r2SCAN predicts that Pr4GaSe3 [R-3m, #166] has an energy of formation of -1.74 eV per atom.

r²SCAN+rVV10 gives Cu2CdSiSe4 [I-42m] an energy of formation of -0.46 eV per atom.

AMSET (on r²SCAN's bands) predicts that Mg2CdS3 [Fdd2, #43] has a mobility of electrons in the photodiode of 129.2 cm²/(V s) and a mobility of holes in the photodiode of 7.5 cm²/(V s).

r2SCAN predicts that barium metasilicate [P-1, #2] has a net moment of 0.00 μB per atom.

r²SCAN+D4 predicts that HfAg3 [P4/mmm, #123] has an energy of formation of 0.06 eV per atom.

rev-vdW-DF2 predicts that Ta2Te [P4/nmm, #129] has an energy of formation of -0.20 eV per atom.

r2SCAN predicts that a (100)-oriented surface of La3PbC [Pm-3m, #221] has a surface energy of 0.74 J/m².

r2SCAN gives Na6Tl3In [P21/m, #11] a bulk modulus of 17 GPa.

r²SCAN+rVV10 gives the (10-1) surface of osarsite (OsAsS) [P21/c] a surface energy of 2.03 J/m².

r2SCAN predicts that TlAg6F12 [R-3, #148] has a largest atomic moment of 0.32 μB, a magnetisation of 0.12 T and a lead of parallel spins over the best other order of 3 meV per magnetic atom.

PBEsol gives BaCaAg [P21/c] a density of 4.42 g/cm³ and a states at Fermi level of 0.95 per eV per atom.

r²SCAN's bands fitted to HSE06's (with spin-orbit coupling) gives Tl2Cu2SnS4 [Ibam, #72] a band gap of the bands used, in HSE06 with spin-orbit coupling of 0.92 eV.

r2SCAN gives Zn2PbSiAs4 [I-4, #82] a lattice thermal conductivity along a at 300 K by the Boltzmann equation in r2SCAN of 9.27 W/(m K), a lattice thermal conductivity along b at 300 K by the Boltzmann equation in r2SCAN of 9.27 W/(m K), a lattice thermal conductivity along c at 300 K by the Boltzmann equation in r2SCAN of 8.03 W/(m K), a free path beyond which half of the heat is carried at 300 K by the Boltzmann equation in r2SCAN of 185.5 nm, a mean lattice thermal conductivity with one isotope of each element at 300 K by the Boltzmann equation in r2SCAN of 8.98 W/(m K) and a share of the heat-carrying phonons' scattering that is by four-phonon collisions at 300 K by the Boltzmann equation in r2SCAN of 8.1 %.

HSE06 predicts that iron orthogermanate [Fd-3m, #227] has a free path beyond which half of the heat is carried at 300 K by the Boltzmann equation in HSE06 of 40.5 nm and a share of the heat-carrying phonons' scattering that is by four-phonon collisions at 300 K by the Boltzmann equation in HSE06 of 3.5 %.

the Bethe-Salpeter equation (on r²SCAN's bands) gives SiTeS [C2/m, #12] a binding energy of the lowest singlet exciton by the Bethe-Salpeter equation of 0.525 eV, a height of the lowest singlet exciton above the lowest triplet of 193.7 meV, a best-polarised oscillator strength of the first bright exciton of 0.4 per nm³, a total oscillator strength of the first bright exciton of 0.13 per nm³, a separation of the lowest singlet from the first that isn't dark of 0.000 meV and a height of the first bright exciton above the lowest singlet of 0.000 meV.

r2SCAN gives a (10-10)-oriented surface of Y3SnN2 [P63/mmc, #194] a surface energy of 1.11 J/m².

r²SCAN+rVV10 predicts that TlDyCl4 [C2/c, #15] has an energy of formation of -2.18 eV per atom.

r²SCAN+U gives Ti2V2O7 [P-1, #2] (temperature: 300) a share of the heat-carrying phonons' scattering that is by four-phonon collisions at 300 K by the Boltzmann equation in r2SCAN+U of 3.0 % and a free path beyond which half of the heat is carried at 300 K by the Boltzmann equation in r2SCAN+U of 56.6 nm.

r²SCAN+rVV10 gives Sb3Te2 [R-3m, #166] a spin polarisation of the current, negative for the minority spin of 0.00 %, a root-mean-square Fermi velocity of 8.51 10⁵ m/s, a lowest plasma frequency of any direction of 6.50 eV, a resistivity times mean free path of 10.7 10⁻¹⁶ Ω m², a resistivity times mean free path, along the best axis of 10.0 10⁻¹⁶ Ω m² and a resistivity times mean free path, along the worst axis of 11.1 10⁻¹⁶ Ω m².

r²SCAN+rVV10, for the best-conducting or the mean polarisation predicts that Hf3C2O [C2/m] (remark: above a zero of ε1 at 2.43 eV that is too damped to count) has an energy of the lowest plasmon for the best-conducting or the mean polarisation of 19.65 eV.

HSE06 predicts that MgZn2Se3 [Cc, #9] has a calculated band gap of 2.73 eV.

vdW-DF-cx gives Sr2PtGa [Amm2, #38] a net moment of 0.00 μB per atom.

r2SCAN predicts that a (01-15)-oriented surface of MgZr3Co8 [R3m, #160] has a surface energy of 2.31 J/m².

r²SCAN+rVV10 predicts that Na3AlAs2 [Ibam, #72] has a net moment of 0.00 μB per atom.